When InSc2Sb (space group R-3m, no. 166) is calculated with r2SCAN meta-GGA (remark: without LO-TO splitting), the ω_max(Γ) is 227 1/cm.

We ran PET-OMAD-S+D3(BJ) (machine-learned potential) on Al4Se3S3 (space group Cm) (+1% uniaxial strain along [001], other dimensions held) (remark: without LO-TO splitting) and found that its ω_max(Γ) is 499 1/cm.

When Al4GaN2P3 (space group I-4m2, no. 119) is calculated with r2SCAN meta-GGA (remark: without LO-TO splitting), the ω_max(Γ) is 616 1/cm.

When PdZr (space group P4/nmm, no. 129) is calculated with HSE06 hybrid DFT (remark: without LO-TO splitting), the ω_max(Γ) is 212 1/cm.